wurtzite-stannite copper magnesium tin sulfide, temperature: 300, bands: hse06, carriers: holes, doping: 19 / strained cells' stresses (r2SCAN) / longitudinal elastic constant supplied to AMSET 105 GPa